Simulation summary

Task: estimate the PBEsol result for WIrO4 [Cmmm].
Answer: V/N 11.0 Å³/atom

Q: What does PBE give for ZrSiN2O [Cc, no. 9]?
A: The V/N is 15.7 Å³/atom.